Simulation summary

| Crystal | Space group | System | Method | Theoretical energy band gap [eV] | observed |
|---|---|---|---|---|---|
| tetragonal ordered Sn0.5Ge0.5O2(110) surface | I41md | 4.7 Å thick film | HSE06@PBE | 3.52 | - |
| orthorhombic ordered W0.5Mo0.5N(100) surface | Imm2 | 7.2 Å thick film | DFT-LDA | 0.00 | - |
| rhombohedral GeSe(11-20) surface | - | 3.9 Å thick film | DFT (PBE) | 1.04 | bulk GeSe (orthorhombic): band gap = 1.2 eV (approximate value) |
| rhombohedral Br1 F6 K1 | R-3 | - | DFT-LDA | 3.86 | - |
| CsCl-type CsAu(110) surface | - | 12.4 Å thick film | DFT (PBEsol) | 1.41 | bulk CsAu (CsCl type, Pm-3m): optical gap = 2.6 eV (298 K) |
| triclinic ordered Cs2Sn0.5Ge0.5I3.5Cl2.5 | P1 | - | r2SCAN+D3(BJ)-ATM | 0.75 | - |
| tetragonal Co1 Ru1 Si2(110) surface | P4/mmm | 4.1 Å thick film | vdW-DF-cx | 0.00 | - |
| MnP-type CoP | - | - | vdW-DF2 | 0.00 | - |
| monoclinic ordered HfS0.75Se1.25 | Cm | - | optB88-vdW | 0.42 | - |
| monoclinic ordered Ga0.8Al0.2As(010) surface | Cm | 6.1 Å thick film | HSE06@PBE | 0.92 | Ga0.8Al0.2As (alloy, F-43m): band gap = 1.76 eV (film, low temperature, -400 mV bias, photocurrent onset) |
| N2 Sc1 Y1 | - | slab model of the (110) surface, ~10 Å slab cut parallel to the {100} planes of the cubic parent structure | hybrid DFT (HSE06) | 1.14 | - |
| 2H-AuAlO2(10-10) surface | P63/mmc | 12.7 Å thick film | HSE06@PBE | 1.16 | - |